First-principles data

We ran DFT-PBE on YGe2NbO8 in I-4 and found that its bulk modulus B is 180 GPa.
We ran MACE-MPA-0+D3(BJ) (machine-learned potential) on Al3P2As in I-4m2, No. 119 (using the Ga3P2As cell parameters) and found that its bulk modulus B is 96 GPa.
We ran Tersoff (force field) on diamond cubic elemental silicon and found that its bulk modulus B is 98 GPa. Experiment gives Si (Fd-3m) a bulk modulus of 102 GPa (diamond structure, single crystal).
We ran PET-MAD-S 1.6 (machine-learned potential) on InGa2As3 in P3m1, No. 156 and found that its bulk modulus B is 59 GPa.
We ran PET-OMAD-S (machine-learned potential) on ordered CdTe0.25Se0.75 in P-43m, No. 215 (using the Hg4TeSe3 cell parameters) and found that its bulk modulus B is 44 GPa.
We ran DFT-PBEsol on AuCu3-type ScPd3 and found that its bulk modulus B is 169 GPa.
We ran DFT-r2SCAN on half-Heusler ScNiBi in F-43m, No. 216 and found that its bulk modulus B is 99 GPa.
We ran DFT-PBE on Ruddlesden-Popper Ba2ZrO4 in I4/mmm and found that its bulk modulus B is 106 GPa.
When C15 ScAl2 in Fd-3m, No. 227 is calculated with DFT (LDA), the bulk modulus B is 98 GPa.
When SC16 aluminium arsenide is calculated with DFT-r2SCAN, the bulk modulus B is 74 GPa. In experiments on AlAs (zincblende, F-43m), the bulk modulus is 77 GPa.
When ordered NaMg0.5Zn0.5 in P63/mmc, No. 194 is calculated with DFT (LDA), the bulk modulus B is 23 GPa.
We ran DFT-PBEsol on zinc-blende HfC in F-43m and found that its bulk modulus B is 166 GPa. As measured, HfC (Fm-3m) has a bulk modulus of 241 GPa (298 K).